formula  symmetry  functional  result
CrLi$_5$I$_8$  #65  r²SCAN+U+rVV10  elastic tensor component C$_{44}$ 13.6 GPa; elastic tensor component C$_{55}$ 10.8 GPa; elastic tensor component C$_{66}$ 13.6 GPa
Sn$_2$ZnSr  #11  r2SCAN  elastic tensor component C$_{44}$ 33.7 GPa; elastic tensor component C$_{55}$ 22.3 GPa; elastic tensor component C$_{66}$ 22.1 GPa; elastic tensor component C$_{15}$ -0.1 GPa; elastic tensor component C$_{25}$ 3.7 GPa; elastic tensor component C$_{35}$ -2.1 GPa